Simulation summary

## Sr3ThTe7 in #44
r2SCAN+rVV10 results
mean Bader charge (Sr): 1.49 e
mean Bader charge (Th): 2.03 e
mean Bader charge (Te): -0.93 e

## Ti2VSb in #40
r²SCAN results
mean Bader charge (Ti): 0.78 e
mean Bader charge (V): 0.12 e
mean Bader charge (Sb): -1.67 e

## Ta4Rh5Ir4 in #87
r²SCAN results
mean Bader charge (Ta): 1.59 e
mean Bader charge (Rh): -0.59 e
mean Bader charge (Ir): -0.85 e

## Ca2Pd2Pt in Immm
r²SCAN results
mean Bader charge (Ca): 1.39 e
mean Bader charge (Pd): -0.83 e
mean Bader charge (Pt): -1.13 e

## ScRhZn2 in #139
r²SCAN results
mean Bader charge (Sc): 1.57 e
mean Bader charge (Rh): -1.15 e
mean Bader charge (Zn): -0.21 e

## Hf2Ti3Bi2 in #12
r²SCAN results
mean Bader charge (Hf): 0.44 e
mean Bader charge (Ti): 0.69 e
mean Bader charge (Bi): -1.47 e

## BiCuHfS4 in Imma
r²SCAN results
mean Bader charge (Bi): 1.37 e
mean Bader charge (Cu): 0.61 e
mean Bader charge (Hf): 2.22 e
mean Bader charge (S): -1.05 e

## Sc2NH2 in P-3m1
r²SCAN results
mean Bader charge (Sc): 1.74 e
mean Bader charge (N): -1.93 e
mean Bader charge (H): -0.77 e

## ordered Mg2.5Zn0.5In in #139
r²SCAN results
mean Bader charge (Mg): 1.09 e
mean Bader charge (Zn): -2.85 e
mean Bader charge (In): -1.30 e

## AsP3O9 in #9
r²SCAN results
mean Bader charge (As): 2.02 e
mean Bader charge (P): 3.88 e
mean Bader charge (O): -1.52 e

## beta-NiAs2
r²SCAN results
mean Bader charge (Ni): 0.09 e
mean Bader charge (As): -0.04 e

## RbK2PuF6 in #14
r2SCAN+U results
mean Bader charge (Rb): 0.91 e
mean Bader charge (K): 0.90 e
mean Bader charge (Pu): 2.27 e
mean Bader charge (F): -0.83 e

## Ba2AuGa3Al4 in #115
r²SCAN results
mean Bader charge (Ba): 1.19 e
mean Bader charge (Au): -1.88 e
mean Bader charge (Ga): -1.32 e
mean Bader charge (Al): 0.87 e

## HgS in #70
r2SCAN+rVV10 results
mean Bader charge (Hg): 0.56 e
mean Bader charge (S): -0.56 e

## VMoGaC in #186
r²SCAN results
mean Bader charge (V): 1.23 e
mean Bader charge (Mo): 0.83 e
mean Bader charge (Ga): -0.43 e
mean Bader charge (C): -1.62 e

## CaLaPt4Sn2 in #187
r²SCAN results
mean Bader charge (Ca): 1.42 e
mean Bader charge (La): 1.66 e
mean Bader charge (Pt): -1.08 e
mean Bader charge (Sn): 0.62 e